Calculated properties

alpha-cristobalite SiO$_{2}$ (101) surface carrying 4.9 × 10¹⁴ single silanols/cm², band of the O-H stretch of OH bonded to Si (the higher in wavenumber of 2 such; one mode per cell) at the reacting site before the step La-O-H* + HfCl4 → La-O-HfCl3* + HCl (earlier: LaCp3 binds at O-H and loses Cp as CpH, then H2O replaces the grafted group's Cp with OH, releasing CpH (twice)), A$_{cell}$ = 1.6 nm²
functional: PBEsol
remark: not checked against measurements; other bonds also changed, which the equation doesn't show
per-cell infrared absorption intensity for light polarized normal to the surface: 47 km/mol

non-crystalline Ga-Zn oxide of metal composition Ga:Zn = 1:1, O atom (bonded to 1 Ga and 2 Zn; 3.41 Å from the defect) at interstitial H (charge +1; as a hydroxyl; nearest metals Zn at 2.2 Å, Zn at 2.5 Å, Ga at 2.7 Å, Zn at 2.7 Å and Ga at 2.8 Å)
functional: r²SCAN
remark: such values missed their lab check; a learned potential made the glass; includes a lasting rearrangement of the glass
¹⁷O quadrupole coupling C_Q (eQV_zz/h): 4.57 MHz
EFG tensor asymmetry: 0.32

O vacancy in the vicinity of the a-SiO$_{2}$/a-Al$_{2}$O$_{3}$ interface, 2.1 Å into the amorphous Al2O3 from interface 1, total charge 0, reaction: the O vacancy + H2 → 2 H on its cations
functional: HISS
remark: one path at one site in one model; not checked against measurements
reaction energy, ΔE: -1.76 eV

beta-Ga2O3 (C2/m), Mg on Ga's site next to Sn on Ga's site, charge +1, spin 1/2, on the Ga site with 6 O at a mean 2.00 Å and the Ga site with 6 O at a mean 2.00 Å, about C1 symmetry, nucleus: Ga with 6 O at 1.93 to 2.09 Å, 2.09 Å from the atom with the most spin
functional: PBEsol on HSE06 geometries
remark: the isotropic part lacks core polarization
⁶⁹Ga isotropic hyperfine coupling: -39.9 MHz
Ga-69 dipolar hyperfine constant A$_{dip}$ (A∥ = A$_{iso}$ + 2A_dip): -0.39 MHz

ZnInGaO4 (R3m), Pt on Zn's site, ordered model, charge +2, 2 unpaired electrons, no free-carrier scattering, 1e20 defects/cm³
functional: r2SCAN + T-matrix and Boltzmann transport
remark: this method missed its lab check on dopants that give free carriers; the defect's scattering is probably a little low; leaves out scattering by the defect's spin or reorientation; the real, disordered material conducts heat much less well
mean defect-induced phonon scattering rate at 0.5 THz: 0.38 ns⁻¹
mean defect-induced phonon scattering rate at 1 THz: 58 ns⁻¹

bare monoclinic HfO2(-111), N atom (in C6H18N3Sn; bonded to 2 C and Sn) of the adsorbed product of the step Sn(NMe2)4 → Sn(NMe2)3* + NMe2*, coverage 0.76 per nm²
functional: r2SCAN ΔSCF on r2SCAN+rVV10 geometries
remark: its lab check passed, but had no case like this; the product may have lower forms
E$_{B}$(N 1s) (adsorbate-free surface E$_{vac}$ = 0, calibrated to one experimental line): 403.42 eV

reaction Rh(C2H4)2(acac)* → Rh(C2H4)(acac)* + C2H4* on Rh(111) precovered with 6.4 CH3 per nm², 1.57 nm² cell, acac: acetylacetonate
functional: harmonic transition-state theory on RPBE//rev-vdW-DF2
remark: a lower path may have been missed; DFT didn't follow the whole path; may be too fast, as any rise to the separated fragments isn't counted; the reactant is unbound in this method, so this means little
log10(k$_{f}$/s⁻¹) at 200 °C: -22.6
log10(k$_{f}$/s⁻¹) at 300 °C: -16.7
log10(k$_{f}$/s⁻¹) at 400 °C: -12.5

NiCl$_{2}$* dissociation into NiCl* and Cl* on Si-terminated NiSi$_{2}$(111) with 6.1 preadsorbed I atoms per nm², lateral cell area: 1.15 nm²
functional: optB88-vdW//rev-vdW-DF2
remark: the same calculation in rev-vdW-DF2 missed its lab check on clean surfaces' barriers; further bonds break past the saddle
difference in gas-referenced transition-state energy between the covered and clean surfaces (covered − clean): 0.28 eV

reaction Al(N(CH3)2)2Cl* → Al(N(CH3)2)Cl* + N(CH3)2* on Al-terminated D023-ZrAl3(110)
functional: optB88-vdW//rev-vdW-DF2
remark: the same calculation in rev-vdW-DF2 missed its lab check
activation energy (E$_{a}$) relative to the adsorbed reactant state: 0.70 eV
transition-state energy relative to the gas-phase reactant: -2.32 eV

TiCl$_{4}$ + PH$_{3}$ → Ti(PH$_{2}$)Cl$_{3}$ + HCl (gas-phase protonolysis)
functional: transition-state theory with Eckart tunneling on PW6B95-D3(BJ)//ωB97X-D3(BJ)
remark: the same calculation in ωB97M-V missed its lab check on rates
base-10 logarithm of the limiting high-pressure rate constant k$_{∞}$ in cm³ molecule⁻¹ s⁻¹ at 100 °C: -33.5
base-10 logarithm of the limiting high-pressure rate constant k$_{∞}$ in cm³ molecule⁻¹ s⁻¹ at 200 °C: -29.1
base-10 logarithm of the limiting high-pressure rate constant k$_{∞}$ in cm³ molecule⁻¹ s⁻¹ at 300 °C: -26.1
base-10 logarithm of the limiting high-pressure rate constant k$_{∞}$ in cm³ molecule⁻¹ s⁻¹ at 400 °C: -24.0

Zn/Zr co-substituted AlN in the layered hexagonal phase, kept flat, with cation-site fractions of 8.33% and 8.33%, respectively, lattice-matched in plane to wurtzite (0001), biaxially strained by +1%, one SQS supercell (Al$_{40}$Zn$_{4}$Zr$_{4}$N$_{48}$)
functional: PBEsol
remark: not checked against measurements
film energy relative to the wurtzite-type film: 256.5 meV per formula unit

clean Ir(111), ordered monolayer of the carboxylic acid C3H6O2 (R-COOH → RCOO* + ½ H2, R = ethyl), 2-molecule cell, 4.49 molecules/nm²
functional: BEEF-vdW on rev-vdW-DF2 geometries
remark: not checked against measurements; a thicker slab probably binds a little more strongly
energy of reaction per attached molecule starting from the unfunctionalised substrate and the gas (negative if downhill): -0.59 eV

wurtzite aluminium nitride (P6$_{3}$mc), H–Sc complex (H$_\text{i}$–Sc$_\text{Al}$), charge 0, spin 1/2, about Cs symmetry, nucleus: N with 3 Al at 1.86 to 1.87 Å and 1 Sc at 2.05 Å, 2.44 Å from the atom with the most spin, mean of 2 alike
functional: r2SCAN on HSE06 geometries
remark: this charge is never the stable one
¹⁴N nuclear quadrupole coupling constant: -0.89 MHz
Voronoi spin population of the atom: 0.039 electrons

β-Si$_{3}$N$_{4}$(0001), surface coverage 6.0 NH$_{2}$ nm⁻² and 6.0 NH nm⁻², reaction N-H* + Ni(acac)2 → N-Ni(acac)* + Hacac (first ligand exchange), lateral cell area of 1.50 nm²
functional: HSE06-D3(BJ)//r2SCAN+rVV10
remark: r2SCAN+rVV10 missed its lab check on barriers; a spin crossing wasn't calculated; the path ends above the lowest product, and the step's own rise may be far lower
effective energy barrier including the desorption step (largest climb from any state to any later state): 2.25 eV

dissociation of adsorbed SiH$_{2}$Br$_{2}$ into adsorbed SiHBr$_{2}$ and adsorbed H on the Si-terminated (021) surface of C49-TiSi$_{2}$ (indexed with a < c < b)
functional: r2SCAN+rVV10//rev-vdW-DF2
remark: the same calculation in rev-vdW-DF2 missed its lab check; the path may rise further; only an estimate, as no saddle converged
activation energy (E$_{a}$) relative to the adsorbed reactant state: 0.31 eV
transition-state energy relative to the gas-phase reactant: -0.07 eV

non-crystalline Ga-Zn oxide of metal composition Ga:Zn = 1:5, O atom (bonded to 1 Ga and 2 Zn at 1.84 to 1.96 Å), quenched structure 5, no defects
functional: LAK on r2SCAN geometries
remark: such values missed their lab check; a learned potential made the glass
¹⁷O quadrupole coupling C_Q (eQV_zz/h): 3.76 MHz